Rb$_3$Np$_3$ZrS$_8$ [R$\bar{3}$m, #166] / r2SCAN+rVV10 / valence band effective density of states N$_v$ at 300 K: 5.2e+19 cm⁻³ / ΔE to next VB (same spin): 0.00 eV / energy spacing ΔE between the α- and β-spin valence-band tops: 2.16 eV
Ba$_2$CuMgSb$_2$F$_{14}$ [P$\bar{1}$, #2] / r2SCAN+U / Sb 5p PDOS per atom integrated over occupied states: 1.1 / Sb 5p-band center vs. VBM (occupied states): -4.58 eV / F 2p PDOS per atom integrated over occupied states: 5.7 / F 2p-band center vs. VBM (occupied states): -3.54 eV